At the PBEsol level, CdPb3S2Se2 [R3m, rhombohedral] shows a softest optical mode frequency at q = 0 (negative if unstable) of 40.62 1/cm.